Simulation summary

Within WC, phi-AgIn2 in I4/mcm is found to have a density of states within about 0.2 eV of the Fermi level of 0.395 states/eV per atom. Nb2WMo2 in I4/mmm was studied in DFT (r2SCAN), where its density of states within about 0.2 eV of the Fermi level equals 0.518 states/eV per atom, its Drude plasma energy (mean over directions) equals 7.398 eV, its Drude plasma energy (in the basal plane) equals 7.719 eV, its Drude plasma energy (along c) equals 6.711 eV, its resistivity times mean free path, ρλ (mean over directions) equals 7.587 10⁻¹⁶ Ω m² and its resistivity times mean free path, ρλ (in the basal plane) equals 6.995 10⁻¹⁶ Ω m². Ta2W4Ti in R-3m was studied in DFT (r2SCAN), where its density of states within about 0.2 eV of the Fermi level equals 0.925 states/eV per atom. Within DFT-PBEsol, Sr2IrBiO6 in P-1 (remark: not the ground state) is found to have a density of states within about 0.2 eV of the Fermi level of 0.552 states/eV per atom, a spin polarisation near the Fermi level of -30.32 %, a shear modulus (Hill average) of 27.17 GPa, a Young's modulus (Hill average) of 76.16 GPa, a largest spin moment on one atom of 0.531 μB and a Poisson's ratio (Hill average) of 0.401. Within optB86b-vdW, Cu3AsS4 in P-43m (+3% biaxial strain in the (111) plane) is found to have a density of states within about 0.2 eV of the Fermi level of 0.410 states/eV per atom. Within DFT (r2SCAN), RuRh2 in I4/mmm is found to have a density of states within about 0.2 eV of the Fermi level of 0.958 states/eV per atom, a mean Fermi velocity of 5.479 10⁵ m/s, a Drude plasma energy (mean over directions) of 8.429 eV, a Drude plasma energy (in the basal plane) of 9.011 eV, a Drude plasma energy (along c) of 7.124 eV and a resistivity times mean free path, ρλ (mean over directions) of 4.634 10⁻¹⁶ Ω m². VMoSi2 in Pmm2 (at the lattice parameters of TiMoSi2) was studied in WC, where its density of states within about 0.2 eV of the Fermi level equals 0.754 states/eV per atom and its mean Fermi velocity equals 4.066 10⁵ m/s. Within hybrid DFT (HSE06), ZrSnSe2Te2 in P3m1 (at the lattice parameters of ZrTiSe2Te2) is found to have a density of states within about 0.2 eV of the Fermi level of 0.189 states/eV per atom.